First-principles data

[PET-OMat-S (machine-learned potential)] Fe-W-Ni compound Fe₇WNi₂ [Amm2]: isotropic shear modulus μ (Hill approximation) = 62.63 GPa, VRH-averaged elastic modulus E = 167.4 GPa, highest Γ-point phonon frequency of the simulation cell = 303.1 cm^-1, mixing energy relative to Fe₄Ni and W₄Ni in the Fmmm structure = 24.45 meV atom⁻¹, Poisson's ratio (Voigt–Reuss–Hill average) = 0.337, longitudinal wave velocity of the polycrystalline aggregate = 5.115 km s⁻¹
[PET-OMat-S (machine-learned potential)] IrPd3 [Pm-3m]: isotropic shear modulus μ (Hill approximation) = 72.45 GPa, VRH-averaged elastic modulus E = 193.0 GPa, highest Γ-point phonon frequency of the simulation cell = 215.2 cm^-1, ΔE_mix vs. Fm3̄m Pd and Fm3̄m Ir = 125.7 meV atom⁻¹, Poisson's ratio (Voigt–Reuss–Hill average) = 0.332, longitudinal wave velocity of the polycrystalline aggregate = 4.506 km s⁻¹
[PET-MAD-S 1.6 (machine-learned potential)] ordered InP₀.₄Sb₀.₆ [Imm2]: isotropic shear modulus μ (Hill approximation) = 23.71 GPa, VRH-averaged elastic modulus E = 61.42 GPa, Poisson's ratio (Voigt–Reuss–Hill average) = 0.295, empirical-model Hv = 3.581 GPa, longitudinal wave velocity of the polycrystalline aggregate = 3.893 km s⁻¹, polycrystalline transverse sound velocity = 2.099 km s⁻¹
[SevenNet-l3i5+D3(BJ) (machine-learned potential)] NaTaO₃ (sodium metatantalate) [R3c] (remark: doubtful: the cell is unstable against strain in DFT): isotropic shear modulus μ (Hill approximation) = 48.38 GPa, VRH-averaged elastic modulus E = 130.0 GPa, C11 = 251.1 GPa, C12 = 83.23 GPa, C13 = 86.86 GPa, C33 = 231.9 GPa
[GGA-PBEsol] ordered Zn₀.₅Cd₀.₅Al₂O₄ [F4̄3m]: isotropic shear modulus μ (Hill approximation) = 80.24 GPa, VRH-averaged elastic modulus E = 211.4 GPa, highest Γ-point phonon frequency of the simulation cell = 813.1 cm^-1, mixing energy relative to CdAl₂O₄ and ZnAl₂O₄ in the Fd3̄m structure = 16.10 meV atom⁻¹, Poisson's ratio (Voigt–Reuss–Hill average) = 0.317, longitudinal wave velocity of the polycrystalline aggregate = 7.839 km s⁻¹
[DFT-LDA] ScBi2AlO6 [R3]: isotropic shear modulus μ (Hill approximation) = 68.50 GPa, VRH-averaged elastic modulus E = 176.4 GPa, C11 = 272.6 GPa, C12 = 140.9 GPa, C13 = 71.24 GPa, C33 = 184.2 GPa
[MACE-MPA-0 (machine-learned potential)] Mg3Zn2O5 [C2/m]: isotropic shear modulus μ (Hill approximation) = 88.35 GPa, VRH-averaged elastic modulus E = 223.6 GPa
[PET-MAD-S 1.6+D3(BJ) (machine-learned potential)] ZnGeBr₆ [R3]: isotropic shear modulus μ (Hill approximation) = 10.23 GPa, VRH-averaged elastic modulus E = 26.00 GPa, C11 = 51.90 GPa, C12 = 20.61 GPa, C13 = 3.65 GPa, C33 = 26.65 GPa